{"formula": "a-InGaZnO4 model prepared by cooling at 3 K/ps", "case": "Ga atom (bonded to 5 O at 1.83 to 2.06 Å), quenched, defect-free, sample ID 4", "xc": "r2SCAN with semicore states", "remark": "such values missed their lab check; a learned potential made the glass", "C_Q (e²qQ/h) of ⁷¹Ga [MHz]": 22.6}